When C3HFTe3 [P2_1/c] (external pressure of 4 GPa) is calculated with rVV10, the density of states N(E) averaged over approximately EF ± 0.4 eV is 0.183 states/eV per atom.
We ran HSE06+D3(BJ) on indium bismuth selenide (InBi4Se7) [P-3m1] ((0001) in-plane biaxial strain of +1%) (remark: doubtful: the average over energy may be far from the value at the Fermi level itself, and can even change the other way) and found that its density of states N(E) averaged over approximately EF ± 0.4 eV is 0.234 states/eV per atom.